{"compound": "pristine (010) facet of Pnma NiSi (smallest lattice constant b)", "system": "surface Si atom (bonded to 4 Ni and Si, and to C of the adsorbate; level with the adsorbate-free surface's top heavy atom) beside intact adsorbed COS, adsorbate coverage of 0.89 per nm²", "method": "r²SCAN+rVV10", "remark": "the thin slab distorts; the surface is metastable, as it has a lower form", "d_min(Si–Ni) [angstrom]": 2.25, "length of the longest silicon–nickel bond [angstrom]": 2.39, "d_Si-Si [angstrom]": 2.52, "Si–C bond length to the adsorbate [angstrom]": 1.90}